r2SCAN+SOC predicts that AlPb2TlF8 [P-1] has a valence-band spin splitting of 0.00 meV, a valence-band linear Rashba/Dresselhaus spin-splitting coefficient of 0.00 eV Å, a conduction-band spin splitting of 0.00 meV and a conduction-band spin-splitting constant α of 0.00 eV Å.